DFT results

At the AM05 level, CsIBr (space group Cm) shows a heat of formation of -1.2 eV per atom.
At the PET-OMat-S (machine-learned potential) level, Al$_2$Ga$_2$PAs$_2$Sb (space group P1) shows a heat of formation of -0.3 eV per atom.
At the r2SCAN level, W$_4$AlSe$_8$ (space group F$\bar{4}$3m) shows a heat of formation of -0.6 eV per atom.
At the r2SCAN level, Nb$_2$WMoC$_4$ (space group P3m1) shows a heat of formation of -0.2 eV per atom.